DFT results

## Sr2SeS [P4/mmm]
DFT-PBEsol results
bulk modulus B0: 49 GPa